Calculated properties

[DFT (r2SCAN)] C_O-H complex near the a-Al2O3/a-In3GaZn2O8 interface, 2.3 Å into the amorphous In3GaZn2O8 from interface 1 (remark: one site in one model; one charge is only metastable; the glass itself may hold the carrier; the same calculation in HSE06 missed its lab check): thermodynamic transition level ε(0/-1) relative to the valence band maximum of amorphous In3GaZn2O8 = 1.41 eV